When Nb14WAu (Cmmm) is calculated with r²SCAN, the field gradient's asymmetry (W) is 0.09, the field gradient Vzz (Au) is -8.37 ×10²¹ V/m², the field gradient's asymmetry (Au) is 0.39, the quadrupole coupling size (Au) is 111 MHz and the highest NQR line (Au) is 56.7 MHz. When the point defect Hᵢ in tetragonal Cu₂BeSiTe₄ (#121) is calculated with HSE (remark: further charges may be stable), the transition level above valence band (+1/-1) is 0.12 eV and the transition level below conduction band (+1/-1) is 0.70 eV. When tetragonal ScFeNiSi₂ (#119) is calculated with r2SCAN+SOC, the orbital moments (spins along c, Fe) is 0.028 μB and the orbital moments (spins along [110], Fe) is 0.040 μB. We ran r²SCAN on tetragonal CaFeIrP₂ (#119) and found that its field gradient Vzz (Ir) is 7.54 ×10²¹ V/m², its field gradient's asymmetry (Ir) is 0.01, its quadrupole coupling size (Ir) is 149 MHz and its highest NQR line (Ir) is 74.4 MHz.